Computed values

VNb2Hf2C5 [R-3m], neutral Hf vacancy defect (Va_Hf), relative to the pure elements, supercell of 40 atoms
functional: mBEEF
remark: doubtful: it includes the strain energy of another functional's geometry
E_f: 7.7 eV

RuCrNb2N2 [P4mm], neutral N vacancy defect (v_N) (next to 1 Cr and 5 Nb), relative to the pure elements, supercell of 24 atoms
functional: DFT-HSE06
remark: doubtful: it includes the strain energy of another functional's geometry
E_f: 0.2 eV